Simulation summary

crystal & system & functional & remark & log10 of the equilibrium fractional coverage by the intact molecule at 250 °C, ignoring reactions \\
\hline
amorphous SiO$_2$ with 4.1 OH per 100 Å² of surface & tricarbonyl(1,3-cyclohexadiene)ruthenium adsorbed on a full inhibitor layer of acetic acid (bound by AcOH + OH* → C2H3O2* + H2O; 3.4 per nm²), 1.45 nm² surface unit cell, gas-phase pressure of 10 Pa & transition-state theory on rev-vdW-DF2//r²SCAN+rVV10 & not checked against measurements; one patch of a glass that a learned potential made; the slab has a lower form; with estimated vibrations & -8.9 \\
a-Si$_3$N$_4$ with an areal density of 4.3 per nm² for NH$_2$ and 4.3 per nm² for NH & bis(ethylbenzene)molybdenum adsorbed on a full inhibitor layer of butanal (bound by butanal → C4H8O*; 0.9 per nm²), 1.16 nm² surface unit cell, gas-phase pressure of 10 Pa & transition-state theory on HSE06-D3(BJ)//r²SCAN+rVV10 & not checked against measurements; crowded by its periodic images; one patch of a glass that a learned potential made; the slab has a lower form; with estimated vibrations & -3.2 \\